DFT results

When spinel Mg₂GeO₄ is calculated with BLYP+D3, the calculated largest energy gap near the Fermi level is 3.370 eV and the calculated E_LUMO − E_HOMO is 3.370 eV. In experiments on Mg2GeO4 (spinel, Fd-3m), the optical gap is 5.1 eV (film, spectroscopic ellipsometry).